According to vdW-DF3-opt2, Cd2Al2Se3Te2 (space group P-3m1) (on the lattice of Mg2Al2Se3Te2) (remark: without LO-TO splitting) has a highest-frequency Γ mode without LO–TO splitting of 455 cm^-1. At the rigid-ion Morse (force field) level, MnSiO3 (space group R-3) (+1.6% biaxial strain in the (0001) plane, other dimensions held) (remark: without LO-TO splitting) shows a highest-frequency Γ mode without LO–TO splitting of 882 cm^-1. At the PBEsol level, Mo2WRu3Ni6 (space group C2/m) (-1.2% biaxial strain in the (001) plane) (remark: without LO-TO splitting) shows a highest-frequency Γ mode without LO–TO splitting of 272 cm^-1. According to HSE06, Cd6Te5Se (space group Cm) (remark: without LO-TO splitting) has a highest-frequency Γ mode without LO–TO splitting of 172 cm^-1. At the r2SCAN level, Li6PO5Br (space group F-43m) (remark: without LO-TO splitting) shows a highest-frequency Γ mode without LO–TO splitting of 1032 cm^-1. At the PBEsol level, Mg2ScZrAu2Ag2 (space group P-4m2) (remark: without LO-TO splitting) shows a highest-frequency Γ mode without LO–TO splitting of 263 cm^-1. According to PBEsol, Sn3Ge8Pb (space group P3m1) (-1.5% biaxial strain in the (11-20) plane) (remark: without LO-TO splitting) has a highest-frequency Γ mode without LO–TO splitting of 258 cm^-1. According to SevenNet-l3i5 (machine-learned potential), HfZrGe2As2 (space group P4mm) (remark: without LO-TO splitting) has a highest-frequency Γ mode without LO–TO splitting of 202 cm^-1. According to r2SCAN, LaMo2Si2C (space group P4/mmm) (+1.6% uniaxial strain along [110]) (remark: without LO-TO splitting) has a highest-frequency Γ mode without LO–TO splitting of 499 cm^-1. According to HSE12, Cu2ZrAs2 (space group P-3m1) (remark: without LO-TO splitting) has a highest-frequency Γ mode without LO–TO splitting of 225 cm^-1. According to PET-MAD-S 1.6 (machine-learned potential), Cu4Si (space group I4/m) (+1.5% uniaxial strain along [001]) (remark: without LO-TO splitting) has a highest-frequency Γ mode without LO–TO splitting of 278 cm^-1. According to r2SCAN, Ag3CuIn2 (space group Pm) (remark: without LO-TO splitting) has a highest-frequency Γ mode without LO–TO splitting of 173 cm^-1.